Calculations on Zr on In's site next to interstitial O in bixbyite In2O3 (space group Ia-3) (charge 0, spin 1/2, on the In site with 6 O at a mean 2.19 Å, about C1 symmetry) with DD-PBE0 on HSE06 geometries (remark: this charge is never the stable one) yield an integrated spin density summed over all In sites of -0.01 electrons, an integrated spin density summed over all O sites of 1.03 electrons and an integrated spin density summed over all Zr sites of -0.02 electrons.